* Rb4UO5 [I4], temperature: 300: Boltzmann equation in r2SCAN mean lattice thermal conductivity at 300 K by the Boltzmann equation in r2SCAN 1.80 W/(m K)
* lanthanum oxyiodide (LaOI) [P4/nmm]: Boltzmann equation in r2SCAN+D4 mean lattice thermal conductivity at 300 K by the Boltzmann equation in r2SCAN 5.73 W/(m K)
* chalcopyrite cadmium silicon arsenide, temperature: 300, grain: 50: Boltzmann equation in r2SCAN+rVV10 mean lattice thermal conductivity at 300 K by the Boltzmann equation in r2SCAN 7.43 W/(m K), lattice thermal conductivity in r2SCAN with dispersion forces at 300 K in grains of 50 nm 2.4 W/(m K)
* Dy2MgO2Cl4 [P-3m1], temperature: 300: Boltzmann equation in r2SCAN+rVV10 mean lattice thermal conductivity at 300 K by the Boltzmann equation in r2SCAN 9.29 W/(m K), lattice thermal conductivity in its worst direction at 300 K by the Boltzmann equation in r2SCAN 0.64 W/(m K), ratio of the lattice thermal conductivity in r2SCAN with dispersion forces at 300 K in the best direction to that in the worst 21.4, mean width of the phonons, as a share of their frequency, in r2SCAN with dispersion forces at 300 K 1.8 %, share of the lattice thermal conductivity that is tunnelling between modes at 300 K by the Boltzmann equation in r2SCAN 1 %
* lanthanum rhodate (LaRhO3) [Pnma], temperature: 300: Boltzmann equation in r2SCAN mean lattice thermal conductivity at 300 K by the Boltzmann equation in r2SCAN 6.11 W/(m K); vs lab value: thermal conductivity = 1.5 W/(m K) (GdFeO3 type, polycrystal, 300 K)
* La2ThO4Te [P4/nmm], temperature: 300: Boltzmann equation in r2SCAN mean lattice thermal conductivity at 300 K by the Boltzmann equation in r2SCAN 6.09 W/(m K), share of the lattice thermal conductivity that is tunnelling between modes at 300 K by the Boltzmann equation in r2SCAN 4 %
* TlLaSe4 [P4/n], temperature: 300: Boltzmann equation in r2SCAN mean lattice thermal conductivity at 300 K by the Boltzmann equation in r2SCAN 0.75 W/(m K)
* antifluorite lithium selenide, temperature: 300, grain: 50: Boltzmann equation in r2SCAN+rVV10 mean lattice thermal conductivity at 300 K by the Boltzmann equation in r2SCAN 12.31 W/(m K), lattice thermal conductivity in its worst direction at 300 K by the Boltzmann equation in r2SCAN 12.31 W/(m K), ratio of the best direction's lattice thermal conductivity to the worst's at 300 K by the Boltzmann equation in r2SCAN 1.00, mean width of the phonons, as a share of their frequency, at 300 K by the Boltzmann equation in r2SCAN 1.6 %, share of the lattice thermal conductivity that is tunnelling between modes at 300 K by the Boltzmann equation in r2SCAN 2 %, lattice thermal conductivity in r2SCAN with dispersion forces at 300 K in grains of 50 nm 6.6 W/(m K)
* ferroelectric lithium niobate [R3c], temperature: 300, grain: 20: Boltzmann equation in r2SCAN mean lattice thermal conductivity at 300 K by the Boltzmann equation in r2SCAN 4.56 W/(m K), lattice thermal conductivity in r2SCAN at 300 K in grains of 20 nm 2.7 W/(m K); vs lab value: thermal conductivity = 4.18 W/(m K)
* TmPtOS2Cl [P-3m1]: Boltzmann equation in r2SCAN+rVV10 mean lattice thermal conductivity at 300 K by the Boltzmann equation in r2SCAN 41.78 W/(m K), share of the lattice thermal conductivity that is tunnelling between modes at 300 K by the Boltzmann equation in r2SCAN 0.0 %, mean width of the phonons, as a share of their frequency, in r2SCAN with dispersion forces at 300 K 0.5 %
* LuSCl [Pbcn], temperature: 300: Boltzmann equation in r2SCAN+D4 mean lattice thermal conductivity at 300 K by the Boltzmann equation in r2SCAN 5.23 W/(m K), lattice thermal conductivity in its worst direction at 300 K by the Boltzmann equation in r2SCAN 0.31 W/(m K), ratio of the best direction's lattice thermal conductivity to the worst's at 300 K by the Boltzmann equation in r2SCAN 25.45, mean width of the phonons, as a share of their frequency, at 300 K by the Boltzmann equation in r2SCAN 2.0 %, share of the lattice thermal conductivity that is tunnelling between modes at 300 K by the Boltzmann equation in r2SCAN 7 %
* Na3ScCl6 [R-3], temperature: 300: Boltzmann equation in r2SCAN mean lattice thermal conductivity at 300 K by the Boltzmann equation in r2SCAN 0.94 W/(m K)
* BaCuScS3 [Cmcm], temperature: 300: Boltzmann equation in r2SCAN+rVV10 mean lattice thermal conductivity at 300 K by the Boltzmann equation in r2SCAN 3.80 W/(m K), share of the lattice thermal conductivity that is tunnelling between modes at 300 K by the Boltzmann equation in r2SCAN 5 %
* lambda-praseodymium borate, temperature: 300: Boltzmann equation in r2SCAN mean lattice thermal conductivity at 300 K by the Boltzmann equation in r2SCAN 4.32 W/(m K), lattice thermal conductivity in r2SCAN at 300 K in the worst direction 4.20 W/(m K), ratio of the lattice thermal conductivity in r2SCAN at 300 K in the best direction to that in the worst 1.1, mean width of the phonons, as a share of their frequency, in r2SCAN at 300 K 2.5 %, share of the lattice thermal conductivity that is tunnelling between modes at 300 K by the Boltzmann equation in r2SCAN 8 %
* zinc rhodium oxide (ZnRh2O4) [Fd-3m], temperature: 300, grain: 20: Boltzmann equation in r2SCAN mean lattice thermal conductivity at 300 K by the Boltzmann equation in r2SCAN 52.66 W/(m K), lattice thermal conductivity in its worst direction at 300 K by the Boltzmann equation in r2SCAN 52.66 W/(m K), ratio of the best direction's lattice thermal conductivity to the worst's at 300 K by the Boltzmann equation in r2SCAN 1.00, mean width of the phonons, as a share of their frequency, at 300 K by the Boltzmann equation in r2SCAN 0.3 %, share of the lattice thermal conductivity that is tunnelling between modes at 300 K by the Boltzmann equation in r2SCAN 1 %, lattice thermal conductivity in r2SCAN at 300 K in grains of 20 nm 9.3 W/(m K)
* Sr2HgUO6 [R-3m], temperature: 300: Boltzmann equation in r2SCAN mean lattice thermal conductivity at 300 K by the Boltzmann equation in r2SCAN 6.42 W/(m K), share of the lattice thermal conductivity that is tunnelling between modes at 300 K by the Boltzmann equation in r2SCAN 3 %
* Li2ZnMo2N4 [R-3m], temperature: 300: Boltzmann equation in r2SCAN mean lattice thermal conductivity at 300 K by the Boltzmann equation in r2SCAN 16.28 W/(m K), lattice thermal conductivity in its worst direction at 300 K by the Boltzmann equation in r2SCAN 3.23 W/(m K), ratio of the best direction's lattice thermal conductivity to the worst's at 300 K by the Boltzmann equation in r2SCAN 7.06, mean width of the phonons, as a share of their frequency, at 300 K by the Boltzmann equation in r2SCAN 0.9 %, share of the lattice thermal conductivity that is tunnelling between modes at 300 K by the Boltzmann equation in r2SCAN 1 %
* PbMgGe2O6 [C2/c], temperature: 300: Boltzmann equation in r2SCAN mean lattice thermal conductivity at 300 K by the Boltzmann equation in r2SCAN 3.29 W/(m K), lattice thermal conductivity in its worst direction at 300 K by the Boltzmann equation in r2SCAN 2.91 W/(m K), ratio of the best direction's lattice thermal conductivity to the worst's at 300 K by the Boltzmann equation in r2SCAN 1.26
* Dy2O2Te [C2/c], temperature: 300: Boltzmann equation in r2SCAN mean lattice thermal conductivity at 300 K by the Boltzmann equation in r2SCAN 5.29 W/(m K), lattice thermal conductivity in r2SCAN at 300 K in the worst direction 2.09 W/(m K), ratio of the lattice thermal conductivity in r2SCAN at 300 K in the best direction to that in the worst 3.5, mean width of the phonons, as a share of their frequency, in r2SCAN at 300 K 1.4 %, share of the lattice thermal conductivity that is tunnelling between modes at 300 K by the Boltzmann equation in r2SCAN 4 %
* Ga2HfSe4 [P-3m1], temperature: 300: Boltzmann equation in r2SCAN+D4 mean lattice thermal conductivity at 300 K by the Boltzmann equation in r2SCAN 9.41 W/(m K)
* SrCu2O4 [Ibam], temperature: 300: Boltzmann equation in r2SCAN mean lattice thermal conductivity at 300 K by the Boltzmann equation in r2SCAN 10.92 W/(m K), lattice thermal conductivity in its worst direction at 300 K by the Boltzmann equation in r2SCAN 4.02 W/(m K), ratio of the best direction's lattice thermal conductivity to the worst's at 300 K by the Boltzmann equation in r2SCAN 5.91, mean width of the phonons, as a share of their frequency, at 300 K by the Boltzmann equation in r2SCAN 1.6 %, share of the lattice thermal conductivity that is tunnelling between modes at 300 K by the Boltzmann equation in r2SCAN 4 %
* PbCd2O4 [Pbam]: Boltzmann equation in r2SCAN mean lattice thermal conductivity at 300 K by the Boltzmann equation in r2SCAN 4.87 W/(m K)
* Sn3Se2S4 [P-3m1], temperature: 300: Boltzmann equation in r2SCAN+rVV10 mean lattice thermal conductivity at 300 K by the Boltzmann equation in r2SCAN 8.21 W/(m K), lattice thermal conductivity in its worst direction at 300 K by the Boltzmann equation in r2SCAN 0.48 W/(m K), ratio of the lattice thermal conductivity in r2SCAN with dispersion forces at 300 K in the best direction to that in the worst 25.0, mean width of the phonons, as a share of their frequency, in r2SCAN with dispersion forces at 300 K 1.9 %, share of the lattice thermal conductivity that is tunnelling between modes at 300 K by the Boltzmann equation in r2SCAN 2 %
* rhodium trifluoride (RhF3) [R-3c]: Boltzmann equation in r2SCAN mean lattice thermal conductivity at 300 K by the Boltzmann equation in r2SCAN 26.22 W/(m K)